First-principles data

Crystal & Symmetry & Case & Theory & Remark & Result \\
\hline
KBa2TlI6 & R3 & Cs substituting for Ba (site 1 of 2), 1 in 8 & r2SCAN meta-GGA & - & theoretical widest DOS gap near the Fermi level E$_{F}$ 3.784 eV; theoretical energy gap between occupied and unoccupied states 0.266 eV \\
Hf3RhPd2Al3 & P-62m & (10-10) surface, 6.2 Å film & DFT (PBEsol) & - & E$_{vac}$ − E$_{F}$ 3.83 eV \\
Pd$_{11}$V & No. 65 & (010)-oriented surface, thickness t = 5.8 Å & HSEsol & doubtful: it includes the strain energy of another functional's geometry & specific surface energy 1.72 J/m^2 \\
Y2Sc6O & Fm-3m & - & DFT (PBEsol) & - & density of electronic states g(E) within roughly 0.4 eV on either side of the Fermi level 1.405 states/eV per atom \\
scandium antimonide & No. 194 & Sb$_{\mathrm{i}}^{0}$, cell size N$_{atoms}$ = 32 & r2SCAN meta-GGA & - & density of electronic states g(E) within roughly 0.4 eV on either side of the Fermi level 0.275 states/eV per atom \\
Sn$_{5}$GaFe$_{10}$ & No. 71 & - & r2SCAN meta-GGA & - & density of electronic states g(E) within roughly 0.4 eV on either side of the Fermi level 0.666 states/eV per atom; spin polarisation near the Fermi level -62.80 %; largest local magnetic moment (spin contribution) 2.845 μ_B \\
NiRh$_{3}$La$_{2}$As$_{4}$ & No. 115 & Ge$_{\mathrm{As}}$ (site 3 of 3), 6.25% Ge-doped & r2SCAN meta-GGA & - & lattice parameter a 4.353 Å; cell length c 9.710 Å; relative variation of the volume per atom 0.071 % \\
Ti$_{2}$Si$_{3}$C$_{5}$ & No. 44 & - & DFT (PBEsol) & - & theoretical widest DOS gap near the Fermi level E$_{F}$ 0.925 eV; theoretical energy gap between occupied and unoccupied states 0.925 eV \\